According to HSE06, Ga5Al3P8 (gallium aluminum phosphide) (space group R3m, #160) has a calculated VBM–CBM gap of 2.08 eV.
At the r2SCAN+D3(BJ) level, Ta2VC2 (tantalum vanadium carbide) (space group R-3m, #166) shows a calculated VBM–CBM gap of 0.00 eV.
According to MS1, Pb2Hg2SeTe3 (space group R-3m, #166) has a calculated VBM–CBM gap of 0.00 eV.
At the LDA level, MgAl2Te4 (magnesium aluminum telluride) (space group P4/nbm, #125) shows a calculated VBM–CBM gap of 0.00 eV.